Computed values

Ag2GeTe3 (Cc) by r2SCAN+rVV10 => occupation n_4d per Ag atom 9.9, silver 4d band centre (filled states only, valence band top at zero) -4.13 eV, occupation n_4s per Ge atom 1.5, germanium 4s band centre (filled states only, valence band top at zero) -9.61 eV, occupation n_4p per Ge atom 2.4, occupation n_5s per Te atom 1.8
Cs3Dy3PaS8 (R-3m) by r2SCAN+rVV10 => ΔEf -2.1 eV/atom
CaIr2GaAs (P4/nmm) by r2SCAN => volume-specific absorption cross-section σ_abs/V of a small sphere in H₂O (400–700 nm) 18 μm²/μm³, volume-specific absorption cross-section σ_abs/V of a small sphere in H₂O (700–1350 nm) 6.5 μm²/μm³
Ba2SrSi2 (P4/mbm) by r2SCAN => volume per atom 35 A^3/atom